Computed values

crystal; case; theory; remark; base-10 logarithm of the rate constant for desorption of the intact molecule in s⁻¹ at 150 °C
amorphous SiO2 with a methylated surface, used as a model of SiOCH, having 2.8 Si-CH3 and 1.4 OH per square nanometer; tetrakis(dimethylamido)zirconium adsorbed, slab cell with a surface area of 1.45 nm²; transition-state theory on rev-vdW-DF2//r²SCAN+rVV10; "not checked against measurements; one patch of a glass that a learned potential made; the slab may have a lower form"; 11.6